{"formula": "MnInCd", "sg": "Pmmm", "xc": "HSE06", "calculated band gap [eV]": 0.00}
{"formula": "wolframite indium tantalate", "sg": "P2/c", "case": "+0.5% (001) biaxial strain", "xc": "PBEsol", "calculated band gap [eV]": 3.61}
{"formula": "zirconium tantalum silicide (ZrTaSi)", "sg": "I4/mmm", "case": "under +4.5% shear between [001] and [100]", "xc": "LDA", "calculated band gap [eV]": 0.00}
{"formula": "Ru-Pt-Ni compound Ru2PtNi", "sg": "Pmmm", "xc": "r²SCAN", "calculated band gap [eV]": 0.00}